Computed values

Formula	Space group	System	Functional	Remark	Result
MoIr2Co	Cmcm	neutral Co-on-Ir antisite, 32-atom cell, from the pure elements	r²SCAN+rVV10	doubtful: it includes the strain energy of another functional's geometry	formation energy -0.4 eV
La₂PdAs₂	P6₃/mmc	Ni substitutional on Pd, site fraction 1/6	DFT (PBEsol)	-	density of electronic states g(E) within roughly 0.4 eV on either side of the Fermi level 0.281 states/eV per atom
SrB₂F₈	C2/m	Al substitutional on B, site fraction 1/8	DD-r²SCANH	-	calculated largest energy gap near the Fermi level 14.42 eV; calculated energy of the lowest unoccupied state relative to the highest occupied state 14.42 eV
Ga₃Al₂AsNP₃	C222₁	-	DFT (PBEsol)	-	atomic volume 18 A^3/atom
PbSn₂ZnS₄	P1	-	DFT (LDA)	-	calculated energy gap 0.7 eV
MgCu₂O₄	Imma	neutral missing O atom (next to 3 Cu and 1 Mg), 28-atom cell, chemical potentials of the pure elements	hybrid DFT (HSE06)	doubtful: it includes the strain energy of another functional's geometry	formation energy -1.4 eV
NaMg2AlSe4	I-42m	(100) surface, 6.3 Å film	DFT (PBEsol)	-	calculated E_g (direct) 1.638 eV
Cu₂SnS₃	-	(010) thin film, ≈11-Å-thick layer with the outermost S substituted by Se, indices in the ordered crystal's lattice basis	hybrid DFT (HSE06)	-	calculated E_g (direct) 0.818 eV
BaAu₂AgGa	I4̄m2	(100) facet, 4.4 Å thin film	r²SCAN+SOC	doubtful: it includes the strain energy of another functional's geometry	surface formation energy 0.7 J m⁻²
LaMn₂GeSi	I4mm	Cr substitutional on Mn, site fraction 1/10	DFT (r2SCAN)	-	unit-cell parameter a 4.230 Å; length of lattice vector c 10.95 Å; average distance from the dopant site to its 4 nearest neighbors 2.575 Å; lattice volume change on a per-atom basis 8.691 %
Hf₂Zr₃TiFeSe₂	Cm	-	mBEEF	-	density of electronic states g(E) within roughly 0.4 eV on either side of the Fermi level 0.723 states/eV per atom
Cd₄Hg₃ZnS₈	Pm	-	hybrid DFT (HSE06)	-	formation energy per atom -0.6 eV atom⁻¹
Hf6GaBi2	P-62m	-	TASK	-	calculated energy gap 0.0 eV
BaLa₂Co	P3̄m1	(112̄0) facet, 6.1 Å thin film	hybrid DFT (HSE06)	-	calculated energy gap 0.0 eV
Cu2InAlSe4	I-42m	Cd substituting for In, 1 in 4	DFT (r2SCAN)	-	substitution energy 0.3 eV
Y₄ZnN₃	P6₃/mmc	neutral antisite Y on the Zn sublattice, 48-atom cell, chemical potentials of the pure elements	DFT (r2SCAN)	-	formation energy 1.1 eV
Zr₂TiSi₂	P4/mbm	(100) facet, 10.2 Å thin film	GAM	doubtful: it includes the strain energy of another functional's geometry	surface formation energy 2.8 J m⁻²
MoRu₃Ge₄	R3	-	SCAN	-	density of electronic states g(E) within roughly 0.4 eV on either side of the Fermi level 0.602 states/eV per atom
Pb₆S₂Se₃Te	P3̄m1	neutral missing Se atom (site 2 of 2), 36-atom simulation cell	hybrid DFT (HSE06)	-	mean radial displacement of the defect's first coordination shell (positive outward) -0.080 Å; greatest distance moved by any host atom 0.083 Å
PtCuZn3Sn2	P63/mmc	neutral Zn-on-Sn antisite, 42-atom cell, from the pure elements	r²SCAN+rVV10	doubtful	formation energy -0.1 eV
Cd₇Se₃Te₄	P1	Br substitutional on Te (site 2 of 4), site fraction 1/8	DFT (PBEsol)	-	substitution energy 0.2 eV
LaLuO₃	P3m1	(112̄0) facet, 7.5 Å thin film	AM05	-	valence band maximum below the vacuum level 3.9 eV
Y₄IrAg₃	P4/mmm	(110) facet, 4.9 Å thin film	DFT (r2SCAN)	-	work function Φ 3.1 eV
Sb₂OS₂	Cmc2₁	(100) facet, 7.7 Å thin film	hybrid DFT (HSE06)	doubtful: the cells may differ in a second way, such as a distortion that only some of them made, so their differences needn't come from the stated change	valence band maximum below the vacuum level 5.8 eV
In₂Ga₂BAs₅	Cm	(010) facet, 7.9 Å thin film	MACE-MPA-0 (machine-learned potential)	-	surface formation energy 0.4 J m⁻²
α-NdB₃O₆	-	-	DFT (r2SCAN)	-	largest atomic spin magnetic moment 2.911 μB
Ca3Mg7Ag4	C2/m	-	r²SCAN-L	-	density of electronic states g(E) within roughly 0.4 eV on either side of the Fermi level 0.532 states/eV per atom
NbRh₇	Fm3̄m	neutral missing Nb atom, 32-site supercell, μ_Nb at the Nb-rich limit	PET-OMat-S (machine-learned potential)	-	formation energy 2.7 eV
TiTa₂WN₄	P3m1	(112̄0) facet, 4.3 Å thin film	r²SCAN+D3(BJ)+SOC	doubtful: it includes the strain energy of another functional's geometry	surface formation energy 3.6 J m⁻²
TiTaC	R3m	Zr substituting for Ta (site 1 of 2), 1 in 8	hybrid DFT (HSE06)	-	density of electronic states g(E) within roughly 0.4 eV on either side of the Fermi level 0.425 states/eV per atom
Ca₂AgGaN	P2₁/m	(001) facet, 14.7 Å thin film	PET-MAD-S 1.6 (machine-learned potential)	-	surface formation energy 0.6 J m⁻²
ZrTa₅Mo₆	Immm	(001) facet, 20.4 Å thin film	hybrid DFT (HSE06)	-	calculated energy gap 0.0 eV